Computed values

We ran PBE+D3(BJ) on monoclinic Cl4Zr (space group P2/c) and found that its frequency of the highest optical mode at Γ in the computed cell is 395.9 cm-1.

We ran SevenNet-l3i5 (machine-learned potential) on orthorhombic BiInNi6SbSn (space group Pmm2) and found that its frequency of the highest optical mode at Γ in the computed cell is 281.1 cm-1 and its alloy formation enthalpy from the Pmm2 parent compounds Ni6In2BiSb and Ni6Sn2BiSb is 0.175 meV/atom.

We ran PBEsol on Cs2CdHgCl6 (space group Fm-3m) and found that its frequency of the highest optical mode at Γ in the computed cell is 281.9 cm-1.

When TiRuNb2O8 (space group C222) is calculated with MACE-MPA-0 (machine-learned potential), the frequency of the highest optical mode at Γ in the computed cell is 633.5 cm-1.